Calculated properties

DFT (LDA) run on InGa2 (space group I4/mmm) (remark: doubtful) finished: N(E) within ~0.2 eV of EF = 0.356 states/eV per atom, avg. Fermi velocity vF = 12.85 10⁵ m/s
PET-OMat-S (machine-learned potential) run on trigonal Ga2Al4N3As3 (space group P3m1, no. 156) finished: VRH shear modulus G = 41.22 GPa, VRH Young's modulus = 107.1 GPa, elastic stiffness coefficient c11 = 128.3 GPa, elastic stiffness coefficient c12 = 51.18 GPa, elastic stiffness coefficient c13 = 67.14 GPa, elastic stiffness coefficient c33 = 194.3 GPa
DFT-HSE06 run on AgIn2F7 (space group R-3m), -1.5% uniaxial strain along [0001] finished: unit cell dimension a = 3.840 Å, lattice parameter c = 31.65 Å, crystallographic density Dx = 5.799 g/cm^3, average nearest-neighbor distance ⟨dNN⟩ = 2.179 Å, shortest Ag–X distance (X in the first shell) = 2.511 Å, maximum first-shell bond length around silver = 2.753 Å
DFT-PBEsol run on tetragonal Co5CuAl4 (space group P4/mmm, no. 123), pressure: 2.5 GPa finished: total magnetic moment per atom = 0.07 Bohr magnetons per atom
MS-B86bl run on tetragonal Y3RhZn2 (space group P4/mmm, no. 123) finished: formation energy = -0.53 eV per atom
DFT-PBEsol run on Cd2SeTe (space group P3m1) finished: elastic stiffness coefficient c33 = 75.19 GPa, elastic stiffness coefficient c44 = 11.78 GPa, Poisson's ratio (Hill) = 0.361, polycrystalline longitudinal elastic wave velocity vl = 3.332 km/s, vt (polycrystal) = 1.554 km/s, Debye characteristic temperature from elastic data = 165.7 K
vdW-DF run on orthorhombic Mn4P2O9 (space group Pnma, no. 62) (remark: doubtful: it includes the strain energy of another functional's geometry) finished: formation energy = -1.93 eV per atom
DFT (LDA) run on HfZrB4 (space group P6/mmm), -3% biaxial strain in the (10-10) plane, other dimensions held finished: calculated band gap = 0.00 eV
DFT-PBEsol run on orthorhombic B3AlNP3 (space group Amm2, no. 38) finished: vt (polycrystal) = 6.505 km/s, Debye characteristic temperature from elastic data = 941.6 K
DFT-r2SCAN run on monoclinic C3H6N6O5 (space group P21/c, no. 14), pressure: 3 GPa finished: direction-averaged hole mass mh (harmonic mean) = 6.050 m0
DFT-HSE06 run on monoclinic Hf8Ni4As3P (space group Cm, no. 8) finished: calculated band gap = 0.00 eV
DFT-PBEsol run on monoclinic HfSi6C3Ge4 (space group Cm, no. 8) finished: formation energy = 0.03 eV per atom
rMS-RPBEl run on FeCo (space group R-3m) finished: N(E) within ~0.2 eV of EF = 0.825 states/eV per atom, avg. Fermi velocity vF = 3.345 10⁵ m/s, spin polarisation in the vicinity of the Fermi level = -64.54 %, maximum spin magnetic moment on a single atom = 2.680 μB [measured: FeCo (Pm-3m): ordered moment = 2.9 μB (for Fe, ordered alloy, neutron diffraction and magnetometer)]
optB88-vdW run on monoclinic Ge2H6Zn (space group P21/c, no. 14) finished: formation energy = 0.15 eV per atom
TPSS run on hexagonal SrLa2Cu3Ag3 (space group P-62m, no. 189) finished: N(E) within ~0.2 eV of EF = 0.675 states/eV per atom
AM05 run on tetragonal NbV4Au5 (space group P4/mmm, no. 123) finished: N(E) within ~0.2 eV of EF = 1.209 states/eV per atom
WC run on tetragonal FeCo3Al2 (space group P4/mmm, no. 123), +1% uniaxial strain parallel to [001] finished: total magnetic moment per atom = 0.85 Bohr magnetons per atom
rev-vdW-DF2 run on monoclinic SnH2F2 (space group C2/c, no. 15), pressure: 2 GPa (remark: doubtful: it relaxed to a cell whose proportions differ from the given one's by over 8%) finished: calculated band gap = 4.61 eV
revTPSS run on tetragonal Lu2IrCo (space group P4/mmm, no. 123) (remark: doubtful: the cell may not be fully relaxed) finished: total magnetic moment per atom = 0.11 Bohr magnetons per atom
PET-OMAD-S (machine-learned potential) run on hexagonal NbTaAl (space group P63/mmc, no. 194) finished: formation energy = -0.14 eV per atom
DFT-PBEsol run on orthorhombic Ti2VAu (space group Ama2, no. 40) finished: N(E) within ~0.2 eV of EF = 0.802 states/eV per atom, VRH shear modulus G = 90.79 GPa, VRH Young's modulus = 231.6 GPa, structural energy difference relative to the P42/mmc form = -11.38 meV per atom, Poisson's ratio (Hill) = 0.275, polycrystalline longitudinal elastic wave velocity vl = 5.593 km/s
DFT-r2SCAN run on orthorhombic NbSnO4 (space group Cmmm, no. 65) finished: V/N = 12.1 Å3/atom
rev-vdW-DF2 run on Hf3SSe3Te2 (space group Cm) finished: crystallographic density Dx = 7.424 g/cm^3, average nearest-neighbor distance ⟨dNN⟩ = 2.668 Å, unit cell dimension a = 14.28 Å, lattice parameter b = 3.773 Å, lattice parameter c = 9.233 Å, conventional unit cell angle β = 107.7 °
DFT-PBEsol run on Co2N (space group Pbcn) finished: Debye characteristic temperature from elastic data = 539.3 K